Crystal	Space group	Case	Method	Remark	Result
ZnBe2S3	P31	-	r²SCAN, without spin-orbit coupling, over all directions	-	CBM effective mass 0.67 m0
RuCoLi2Sb2	P-4m2, no. 115	-	PBEsol	-	elastic shear modulus 28 GPa; tensile modulus 73 GPa
TcZr3Y11NaO24	P1, no. 1	-	r2SCAN	-	elastic shear modulus 54 GPa; tensile modulus 144 GPa
Ba8Sr7Hg(O2)16	P1	(1-10) surface	r2SCAN	-	surface energy γ 0.52 J m-2
Ba2As	P-3m1, no. 164	compare: mixture	PBEsol against the same mixture relaxed again	-	PBEsol decomposition energy ΔE_decomp (compound minus competing-phase mixture) 59 meV/atom
Rb2BrClF8	Immm	-	HSE06	-	calculated minimum direct energy gap 5.08 eV; calculated electronic band gap Eg with SOC included 5.08 eV
GaCdPtMg	P-3m1, no. 164	-	r2SCAN	-	average volume per atom 18.1 Å3/atom
AlIrFeTi	F-43m, no. 216	-	HSE06	-	calculated VBM–CBM gap 1.62 eV
Ba23SrBi15O64N	R3m, no. 160	-	r2SCAN	-	average volume per atom 18.1 Å3/atom
PaAcC2	R-3m, no. 166	-	r2SCAN	-	density 10.36 g/cm3; decomposition energy (negative if stable) 177 meV/atom; E_coh 6.49 eV per atom; electronic density of states at the Fermi level N(EF) 0.61 per eV per atom
ScNbN2	P63/mmc	-	r2SCAN	-	ΔHf -1.88 eV per atom
Pt2Sc2O7	Fd-3m	(111) surface	r2SCAN	may be polar	surface energy γ 1.78 J m-2